Compound; Symmetry; Case; Theory; Remark; Result
NiIn5; I4/mcm; +1.5% biaxial strain in the (001) plane; PET-OMat-S (machine-learned potential); -; volume 23.4 Å³/atom
NbAlF3; Pm-3m; on the lattice of NbGaF3; rev-vdW-DF2; -; calculated band gap 0.00 eV
As2S2Se; R-3m; +0.75% biaxial strain in the (0001) plane; LDA; -; calculated smallest direct gap 0.833 eV
Co2Ni2Cu3; Imm2; -; HSE06; -; calculated band gap 0.00 eV
tungsten vanadium telluride W3VTe8; P-6m2, no. 187; -; HSE06; -; net moment 0.08 μB/atom
intermetallic Hf2MnNi2; Immm, no. 71; -; PBEsol; -; "density of states within about 0.2 eV of the Fermi level 1.136 states/eV per atom; spin polarisation near the Fermi level -5.53 %; largest spin moment on one atom 2.401 μB"
intermetallic NiAuCo3In; P-6m2, no. 187; -; PET-OMat-S (machine-learned potential); without LO-TO splitting; top optical phonon 255 cm-1
VTe2; R3m; at 0.5 GPa; PBEsol+DMFT; -; "largest lasting moment of a d shell in the paramagnet 0.766 μB; largest instantaneous moment of a d shell 2.017 μB; mass enhancement of the quasiparticles 1.765"
molybdenum indium oxide Mo3InO9; P6mm, no. 183; -; r²SCAN; -; "density 4.881 g/cm³; mean distance to the nearest neighbour 1.886 Å; lattice constant a 7.281 Å; lattice constant c 4.051 Å; mean distance from the Mo site to its 6 nearest neighbours 1.958 Å"
C6H4N2Se; P2_1/c, no. 14; at p = 1.5 GPa; LDA; doubtful; mean electron mass 2.56 m_e
Hg2Zn4SeTe5; P3m1; -; HSE12s; -; calculated band gap 0.68 eV
ordered Sn0.5Ge0.5Si2N4; I-4, no. 82; -; GFN1-xTB (tight binding); -; bulk modulus 163 GPa